First-principles data

[PBEsol] 3C-SiC [F-43m], Br on C's site, charge +3 (remark: from a small supercell, whose images affect the defect strongly): distance from Br to Si (the 4 nearest Si) = 2.32 Å, stretching force constant between Br and Si (the 4 nearest Si) = 6.2 eV/Å²